Computed values

Calculations on CsZnP (space group P-6m2) with MS1 yield an energy of formation of -0.40 eV/atom.